formula & symmetry & functional & remark & ΔHf [eV per atom] \\
\hline
AgTeSe₄ & P2/c & HSE06 & doubtful: it includes the strain energy of another functional's geometry & 0.1 \\